Computed values

polar Pca2_1 Hf0.5Zr0.5O2(111) slab between the Mo faces of two MoN(0001) electrodes shorted together, 6 cation planes thick, ordered alloy, NiAs-type MoN strained to fit the film, abrupt single-domain model, polarization counted from cubic fluorite, planes counted from the interface that the polarization points away from | r2SCAN+rVV10 (remark: not checked against measurements; the electrode is strained by up to 5.4%) | out-of-plane polar cation-anion offset in cation plane 1 0.15 Å | out-of-plane polar cation-anion offset in cation plane 2 0.16 Å | out-of-plane polar cation-anion offset in cation plane 3 0.15 Å | out-of-plane polar cation-anion offset in cation plane 4 0.15 Å | out-of-plane polar cation-anion offset in cation plane 5 0.15 Å | out-of-plane polar cation-anion offset in cation plane 6 0.11 Å
Pd(111)/w-GaN(0001)/Pd(111) capacitor in short circuit, film: 8 cation layers, single domain, electrodes: FCC Pd strained to film, interfaces: abrupt, layer numbering: ascending in the direction of P | r2SCAN+rVV10 (remark: not checked against measurements) | out-of-plane polar cation-anion offset in cation plane 1 0.59 Å | out-of-plane polar cation-anion offset in cation plane 2 0.63 Å | out-of-plane polar cation-anion offset in cation plane 3 0.63 Å | out-of-plane polar cation-anion offset in cation plane 4 0.63 Å | out-of-plane polar cation-anion offset in cation plane 5 0.63 Å | out-of-plane polar cation-anion offset in cation plane 6 0.64 Å